Y$_2$O$_2$(CN$_2$) [P$\bar{3}$m1] | r²SCAN | ρ: 4.26 g/cm3 | formation energy with respect to competing phases: -66 meV atom⁻¹ | energy of cohesion: 6.84 eV/atom
Cu$_4$SI$_2$ [C2] | r2SCAN+D4 | ρ: 5.88 g/cm3 | formation energy with respect to competing phases: 49 meV atom⁻¹